DFT-PBEsol run on Rb2Li2TeSe in Imma, No. 74 finished: mean atomic volume = 28.7 Å^3/atom
DFT-HSE06 run on La2CoRh2Ni in C2/m, No. 12, +1.6% uniaxial strain parallel to [010] finished: mean atomic volume = 17.2 Å^3/atom
PET-OMAD-S (machine-learned potential) run on B2 CaPd (remark: without LO-TO splitting) finished: top zone-centre optical mode = 163 cm⁻¹
PET-OMat-S (machine-learned potential) run on Li2AgAsS4 in I-42m, +4.5% biaxial strain in the (100) plane finished: energy relative to the unstrained structure = 10.34 meV/atom, half-trace of the in-plane stress tensor (compression negative) = 1.710 GPa
DFT-r2SCAN run on B1 aluminum nitride, (001) biaxial strain, ε = +1.2% finished: energy relative to the unstrained structure = 3.505 meV/atom, half-trace of the in-plane stress tensor (compression negative) = 5.784 GPa
DFT-r2SCAN run on InAl3As4 in P3m1, No. 156 (remark: without LO-TO splitting) finished: top zone-centre optical mode = 378 cm⁻¹
rMS-RPBEl run on Ca2PtO4 in Cmmm, No. 65 (remark: doubtful) finished: hole effective mass mh* harmonically averaged over directions = 1.856 m₀
DD-RSH-CAM run on RbK2TlCl4 in P2/m, No. 10 finished: calculated band gap = 6.91 eV
MACE-MPA-0 (machine-learned potential) run on YAgOS in R-3m, No. 166, at the lattice parameters of YAgOSe (remark: without LO-TO splitting) finished: top zone-centre optical mode = 454 cm⁻¹
DFT-PBEsol run on Al3InP4 in Cm, No. 8 finished: mean atomic volume = 21.5 Å^3/atom
PET-MAD-S 1.6 (machine-learned potential) run on Ga4Al3NP6 in R3m, No. 160 (remark: without LO-TO splitting) finished: top zone-centre optical mode = 616 cm⁻¹
AM05 run on Rb2WOCl5 in I4mm finished: D(E) averaged from about 0.2 eV below to about 0.2 eV above EF = 0.441 states/eV per atom
DFT-r2SCAN run on In2Ga2AlAs5 in I-4m2, No. 119, (001) biaxial strain, ε = +0.8% finished: energy relative to the unstrained structure = 0.998 meV/atom, half-trace of the in-plane stress tensor (compression negative) = 0.793 GPa
MACE-MPA-0 (machine-learned potential) run on Ba2OTe in P4/nmm, No. 129 finished: formation enthalpy = -2.24 eV atom⁻¹
HSEsol run on Ag2CdGeSe3Te in Cm, -0.8% biaxial strain in the (010) plane finished: calculated band gap = 0.70 eV
DFT-PBEsol run on MgPb2ZnTe4 in R3m, No. 160, at the lattice parameters of MgHg2ZnTe4 (remark: without LO-TO splitting) finished: top zone-centre optical mode = 315 cm⁻¹
DFT-HSE06 run on K2CaCdBiSb in I212121, No. 24 finished: calculated smallest direct gap = 0.933 eV
MACE-MPA-0 (machine-learned potential) run on GaAl3N2P2 in P3m1, No. 156 (remark: without LO-TO splitting) finished: top zone-centre optical mode = 651 cm⁻¹
PBEsol+DMFT run on TiZn2 in P-3m1, No. 164 finished: largest local d moment surviving at long times in the paramagnet = 0.251 μ_B, instantaneous d-shell moment (maximum over sites) = 1.788 μ_B, quasiparticle mass enhancement = 1.245
DFT-HSE06 run on SrRu2GeAs in I4mm, No. 107, (001) biaxial strain, ε = +2% finished: lowest optical phonon frequency at Γ (imaginary shown as negative) = 112.7 cm⁻¹
SevenNet-l3i5 (machine-learned potential) run on Rb5NaO2Te in P4/mmm, No. 123 finished: mean atomic volume = 36.3 Å^3/atom
AM05 run on Sc2HfO2 in Immm, No. 71, at the lattice parameters of Sc2HfN2 finished: D(E) averaged from about 0.2 eV below to about 0.2 eV above EF = 0.691 states/eV per atom
MACE-MPA-0 (machine-learned potential) run on BaSrScSbO6 in F-43m, No. 216 finished: compression modulus = 140 GPa
DFT-PBEsol run on SnGe7Si4 in P3m1 finished: lowest optical phonon frequency at Γ (imaginary shown as negative) = 39.27 cm⁻¹
DFT-r2SCAN run on MgCdZn2Te4 in I-42m, No. 121 finished: mean atomic volume = 31.4 Å^3/atom
PET-MAD-S 1.6 (machine-learned potential) run on MoNb2CN2 in I4/mmm, No. 139 finished: lowest optical phonon frequency at Γ (imaginary shown as negative) = 44.20 cm⁻¹
DFT (LDA) run on Cd3S2Se in Immm, No. 71 finished: mean atomic volume = 20.3 Å^3/atom
DFT-r2SCAN run on Y4Ir2AgAuC2 in I4/mmm, No. 139 finished: mean atomic volume = 19.3 Å^3/atom
DFT-PBEsol run on BiCuSeO in P4/nmm, +1.5% biaxial strain in the (001) plane finished: lowest optical phonon frequency at Γ (imaginary shown as negative) = 45.94 cm⁻¹
MGGAC run on PbGeTeO6 in P312, No. 149 finished: CBM effective mass = 0.42 m₀
MACE-MPA-0 (machine-learned potential) run on Al3B2P3As2 in R3m, No. 160, (0001) biaxial strain, ε = +0.75% finished: energy relative to the unstrained structure = 1.218 meV/atom, half-trace of the in-plane stress tensor (compression negative) = 1.439 GPa
DFT-r2SCAN run on Hf2GaBi3 in P-4m2, No. 115, (001) biaxial strain, ε = -3% finished: εzz (z normal to the (001) plane) = 1.885 %